Calculated properties

With RPBE on r2SCAN+rVV10 geometries, we obtain for a monoclinic P21/c Hf0.5Zr0.5O2 (001) film sandwiched between short-circuited Ir(110) electrodes (8 cation planes thick, ordered alloy, clamped to the polar phase's lattice, twofold axis a along the polar phase's long axis, fcc Ir strained to fit the film, abrupt single-domain model) (remark: not checked against measurements) a change in the capacitor's total energy on going from the polar film to this phase of -71 meV per formula unit and a combined interface and field term in the energy relative to the polar-film capacitor of 0.03 J/m^2.
Calculations on a shorted capacitor with Ta-ended TaN(111) electrodes on both sides of monoclinic (P21/c) Hf0.5Zr0.5O2 (001) (8 cation planes thick, ordered alloy, clamped to the polar phase's lattice, twofold axis a along the polar phase's long axis, rock-salt TaN strained to fit the film, abrupt single-domain model) with r2SCAN+rVV10 (remark: not checked against measurements; an electrode reconstructed in the reference capacitor) yield a change in the capacitor's total energy on going from the polar film to this phase of -22 meV per formula unit and a combined interface and field term in the energy relative to the polar-film capacitor of 0.12 J/m^2.